Simulation summary

polar orthorhombic (Pca21) Hf0.5Zr0.5O2 with La on 6.25% of the cation sites and compensating vacancies on 1.56% of the O sites (clamped to the polar phase's (001) plane at -2% biaxial strain, in its own lowest orientation, one quasi-random Hf15Zr15La2O63 cell) was studied in DFT (PBEsol) (remark: not checked against measurements), where its energy relative to the polar Pca21 film equals -22.2 meV per formula unit.
Within DFT (PBEsol), monoclinic (P21/c) Hf0.5Zr0.5O2 with Ti on 6.25% of the cation sites (clamped to the polar phase's (001) plane at +2% biaxial strain, in its own lowest orientation, one quasi-random Hf15Zr15Ti2O64 cell) (remark: not checked against measurements) is found to have an energy relative to the polar Pca21 film of -86.5 meV per formula unit.
antipolar ZrO2, orthorhombic, SG 61 (Pbca) (clamped to the polar phase's (111) plane at +1% biaxial strain, in its own lowest orientation) was studied in r2SCAN+rVV10 (remark: not checked against measurements), where its energy relative to the polar Pca21 film equals -8.4 meV per formula unit.
P42/nmc tetragonal ZrO2, Sc on 6.25% of cation sites, compensating O vacancies on 1.56% of O sites (clamped to the polar phase's (001) plane at 0% biaxial strain, in its own lowest orientation, one quasi-random Zr30Sc2O63 cell) was studied in r2SCAN+rVV10 (remark: this method missed its lab check), where its energy relative to the polar Pca21 film equals 17.9 meV per formula unit.
HfO2 + 6.25 at.% Al (cation basis), orthorhombic Pbca, antipolar, with 1.56% of O sites empty to balance the dopant charge (clamped to the polar phase's (111) plane at +2% biaxial strain, in its own lowest orientation, one quasi-random Hf30Al2O63 cell) was studied in HSE06 on r2SCAN+rVV10 geometries (remark: not checked against measurements), where its energy relative to the polar Pca21 film equals 19.0 meV per formula unit.
Within r2SCAN+rVV10, vacancy-compensated Sr-doped Pca2₁ ZrO2, Sr on 3.12% of cation sites and vacancies on 1.56% of O sites (clamped to the polar phase's (111) plane at -1% biaxial strain, in its own lowest orientation, one quasi-random Zr31SrO63 cell) (remark: not checked against measurements) is found to have an energy relative to the polar Pca21 film of 0.0 meV per formula unit.
Within DFT (PBEsol), Ba-doped monoclinic ZrO2 (P21/c) with Ba on 3.12% of cation sites and charge-compensating vacancies on 1.56% of O sites (clamped to the polar phase's (111) plane at +3% biaxial strain, in its own lowest orientation, one quasi-random Zr31BaO63 cell) (remark: not checked against measurements) is found to have an energy relative to the polar Pca21 film of -46.2 meV per formula unit.
Within DFT-LDA, monoclinic (P21/c) Hf0.5Zr0.5O2 (clamped to the polar phase's (001) plane at -2% biaxial strain, in its own lowest orientation, one quasi-random Hf16Zr16O64 cell) (remark: not checked against measurements) is found to have an energy relative to the polar Pca21 film of -34.3 meV per formula unit.